Computed values

Calculations on Hg_Al (3-fold site) in hexagonal Sr₅Al₅Sn (space group P-6m2) (1 in 20) with optB88-vdW (remark: doubtful: it includes the strain energy of another functional's geometry) yield a ΔE_sub of -0.10 eV.

With r2SCAN meta-GGA, we obtain for Mn substituting for Cu in Pd5Cu2Sb (space group Fmmm) (1 in 8) a ΔE_sub of -0.67 eV.

With r2SCAN meta-GGA, we obtain for W_Pu in cubic Laves phase PuIr₂ (1 in 8) (remark: doubtful: it includes the strain energy of another functional's geometry) a ΔE_sub of 3.92 eV.

With r2SCAN meta-GGA, we obtain for Pb substituting for Mg in Sr2MgAg (space group Fm-3m) (1 in 8) a ΔE_sub of -1.89 eV.

Calculations on Sb_Ti in L12 TiPd₃ (1 in 8) with revTPSS (remark: doubtful: it includes the strain energy of another functional's geometry) yield a ΔE_sub of 0.92 eV.

Calculations on Au_Cu (site 2 of 2) in triclinic MgCu₂Zn₁₀ (space group P-1) (1 in 4) with GGA-PBEsol yield a ΔE_sub of -0.17 eV.

Calculations on Bi_Hg in tetragonal K₂HgSnSe₄ (space group I-42m) (1 in 4) with r2SCAN meta-GGA yield a ΔE_sub of 0.98 eV.

Calculations on Ga_Si (site 2 of 2) in monoclinic LaThPt₄Si₄ (space group C2/m) (1 in 12) with r2SCAN meta-GGA yield a ΔE_sub of 0.11 eV.

Calculations on P_As in zinc-blende indium arsenide (1 in 16) with r2SCAN meta-GGA yield a ΔE_sub of 0.07 eV.

Calculations on Cd_Ga in orthorhombic Ba₂Pt₅Ga₄ (space group Fmmm) (1 in 12) with GGA-PBEsol yield a ΔE_sub of 0.85 eV.

With MACE-MPA-0 (machine-learned potential), we obtain for Fe_Co (site 2 of 3) in tetragonal Co₅Al₄Ge (space group P4/mmm) (1 in 20) a ΔE_sub of 0.32 eV.

With MACE-MPA-0 (machine-learned potential), we obtain for Cu_Si in A15 trimolybdenum silicide (space group Pm-3n) (1 in 8) a ΔE_sub of 1.53 eV.

Calculations on Zn_Al in 3R-cuprous aluminate (1 in 7) with r2SCAN meta-GGA (remark: doubtful) yield a ΔE_sub of 4.82 eV.

With r2SCAN meta-GGA, we obtain for Te substituting for Mg (4-fold site) in Mg2Mo3O8 (space group P63mc) (1 in 4) (remark: doubtful: this method may have relaxed the cell to another structure than the given one) a ΔE_sub of 8.53 eV.

With PET-MAD-S 1.6 (machine-learned potential), we obtain for N substituting for P (next to 3 Al and 1 In) in InAl2P2Sb (space group Cm) (1 in 12) a ΔE_sub of 0.60 eV.

Calculations on a substitutional vanadium impurity at the titanium site (site 3 of 3) in trigonal TiWCN (space group P3) (1 in 9) with HSE06 hybrid DFT yield a ΔE_sub of 0.50 eV.

Calculations on Pb substituting for Mg in Mg2SiO4 (space group Fd-3m) (1 in 8) with r2SCAN meta-GGA yield a ΔE_sub of 7.16 eV.

With r2SCAN meta-GGA, we obtain for Nb substituting for Fe in hcp Fe (space group P63/mmc) (1 in 36) (remark: doubtful: the cells may be in different spin or electronic states, so their differences needn't come from the stated change) a ΔE_sub of -16.56 eV.

Calculations on Bi substituting for Te (next to 2 Ba, 1 Ca and 3 Sr) in BaSr2CaTe4 (space group P2/m) (1 in 16) with r²SCAN+rVV10 yield a ΔE_sub of 2.92 eV.

With r²SCAN+D3(BJ), we obtain for Ge_Sb in monoclinic Bi₃SbS₂Te₄ (space group Pm) (1 in 4) (remark: doubtful) a ΔE_sub of 0.39 eV.

With OFR2, we obtain for Sb_Rh in L12 VRh₃ (1 in 24) (remark: doubtful: it includes the strain energy of another functional's geometry) a ΔE_sub of 0.31 eV.

With optPBE-vdW, we obtain for Ti substituting for Nb in TaNbRu4Rh2 (space group P4/mmm) (1 in 4) (remark: doubtful: it includes the strain energy of another functional's geometry) a ΔE_sub of -0.22 eV.

With r2SCAN meta-GGA, we obtain for S_As in hexagonal Al₂PAs (space group P-6m2) (1 in 9) a ΔE_sub of -1.51 eV.

With r²SCAN+D3(BJ), we obtain for Se substituting for S (site 3 of 4) in PtSTe (space group Pm) (1 in 16) a ΔE_sub of 0.03 eV.

With HSE06+D3(BJ), we obtain for Bi substituting for Te in W3MoS7Te (space group P3m1) (1 in 4) a ΔE_sub of 1.42 eV.

Calculations on Mg_Ti (14-fold site) in cubic Ti₂Ni (space group Fd-3m) (1 in 16) with PET-OMat-S (machine-learned potential) yield a ΔE_sub of 0.25 eV.

Calculations on Mg_Ca (site 3 of 3) in trigonal SrCa₃Cu₄ (space group P3m1) (1 in 12) with r²SCAN+D3(BJ)-ATM yield a ΔE_sub of 0.58 eV.

Calculations on Ga_Ge (site 2 of 2) in rhombohedral MgSnGe₂O₆ (space group R3) (1 in 8) with DFT-LDA (remark: doubtful: it includes the strain energy of another functional's geometry) yield a ΔE_sub of -0.27 eV.

Calculations on Hf_Zr (site 3 of 3) in tetragonal ScZr₅Ru₄ (space group P4/mmm) (1 in 20) with OFR2 (remark: doubtful: it includes the strain energy of another functional's geometry) yield a ΔE_sub of -0.27 eV.

Calculations on Au_Pd (site 1 of 5) in tetragonal MgHf₃Pd₁₂ (space group P4/mmm) (1 in 24) with MACE-MPA-0 (machine-learned potential) yield a ΔE_sub of 0.02 eV.

Calculations on F_B in hexagonal Pt₂B (space group P6₃/mmc) (1 in 8) with r²SCAN+D3(BJ) yield a ΔE_sub of 1.01 eV.

Calculations on Sn_In in orthorhombic YScInN₃ (space group Pmmn) (1 in 8) with GGA-PBEsol yield a ΔE_sub of 0.72 eV.